Within hybrid DFT (HSE06), Ca on Ga's site next to Sc on Ga's site in wurtzite GaN in P63mc (charge +1, spin 1, about Cs symmetry, nucleus: Ca with 5 N at 2.20 to 2.92 Å, part of the defect, 2.25 Å from the atom with the most spin) is found to have a calcium-43 NQCC of -3.37 MHz, an electric field gradient asymmetry parameter of 0.88, a net spin within the atom's Voronoi cell of 0.087 electrons, an integrated s spin density inside the atomic PAW sphere of 0.013 electrons, a p-projected spin magnetization within the atom's PAW sphere of 0.020 electrons and a d-orbital spin population in the atom's PAW sphere of 0.059 electrons.

Within PBEsol on HSE06 geometries, a titanium-for-aluminum substitution next to a calcium-for-aluminum substitution in AlN (charge +1, spin 1/2, about C1 symmetry, nucleus: Ca with 5 N at 2.16 to 2.84 Å, part of the defect, 2.21 Å from the atom with the most spin) is found to have a calcium-43 NQCC of 3.09 MHz and a net spin within the atom's Voronoi cell of 0.047 electrons.